Simulation summary

Crystal & Space group & Case & Theory & Remark & Result \\
\hline
gas-phase reaction Sc(NEtMe)3 → Sc(NHMe)(NEtMe)2 + C2H4 & - & - & ωB97M(2)//PBE0-D3(BJ) & not checked against measurements & ΔH(298 K) of reaction 85.2 kJ mol⁻¹ \\
a-SiO$_{2}$ with a surface OH coverage of 4.1 per nm² & - & reaction O-H* + Ru(EtCp)(NC4H4) → O-Ru(EtCp)* + pyrrole (Ru(EtCp)(NC4H4) = (ethylcyclopentadienyl)(pyrrolyl)ruthenium) at a full inhibitor layer of acetic acid (bound by AcOH + OH* → C2H3O2* + H2O; 3.4 per nm²), less one molecule per cell,, slab cell with a surface area of 1.45 nm² & HSE06-D3(BJ)//r2SCAN+rVV10 & not checked against measurements; one patch of a glass that a learned potential made; the slab has a lower form & ΔE‡ relative to the separated reactants 0.43 eV; ΔE‡ (from the adsorbed state) 1.57 eV; E$_{TS}$(inhibited) − E$_{TS}$(uninhibited), each at its best site 0.83 eV; ΔE, separated reactants → adsorbed products 0.15 eV; overall reaction energy, separated reactants to separated products 0.73 eV \\
the reaction Ti(NH2)I3* → TiI3* + NH2* on N/Ti-terminated TiN(100) & - & - & rev-vdW-DF2 & this method missed its lab check & transition-state energy relative to the adsorbed reactant 1.67 eV \\
the reaction AlCl* → Al* + Cl* on Rh(111) & - & - & harmonic transition-state theory on r2SCAN+rVV10//rev-vdW-DF2 & the same calculation in rev-vdW-DF2 missed its lab check on barriers; the slab's lower magnetic state isn't used & log10 of the forward rate constant in s⁻¹ at 200 °C 2.2; log10 of the forward rate constant in s⁻¹ at 300 °C 3.9; log10 of the forward rate constant in s⁻¹ at 400 °C 5.2; common logarithm of the rate constant of the back reaction in s⁻¹ per site, at 300 °C and unit coverages 8.9; log10 of the reactive uptake coefficient per gas-surface collision at T = 300 °C 0.0 \\
Sc in place of Al at the 180° domain wall on (11-20) in wurtzite AlN & - & the armchair inversion boundary, charge 0, one defect per 107 Å² of wall, wall moving held flat & r2SCAN+rVV10 & not checked against measurements & migration barrier for the domain-wall step through the defect, easier direction 1.872 eV; barrier to the wall stepping through the defect in the less favorable direction 1.872 eV; E$_{a}$ for domain-wall motion past the defect (overall, easy direction) 2.111 eV; overall barrier to wall passage through the defect, higher-barrier direction 2.111 eV; energy barrier for moving the defect-free domain wall over the same wall area 2.042 eV \\
gas-phase dissociative electron attachment e⁻ + GeMe(NH2) → GeMe + NH2⁻ & - & - & ωB97M-V//ωB97X-D3(BJ) & not checked against measurements & minimum energy thermochemically required for the reaction at 0 K 3.09 eV \\
free pair of neutral silicon and phosphorus atoms & - & lowest state found, impact parameter b = 0, vs. E$_{cm}$ & scalar-relativistic ωB97M-V & not checked against measurements & distance of closest approach r$_{0}$ at E = 1000 eV 0.4055 Å; distance of closest approach r$_{0}$ at E = 3000 eV 0.2448 Å \\
diamond cubic Si & Fd-3m & Al on Si's site next to interstitial Fe, charge +1, spin 2, about Cs symmetry & HSE06 & - & combined contribution of all aluminum atoms to the net spin magnetisation 0.08 electrons; combined contribution of all iron atoms to the net spin magnetisation 3.16 electrons; combined contribution of all silicon atoms to the net spin magnetisation 0.76 electrons \\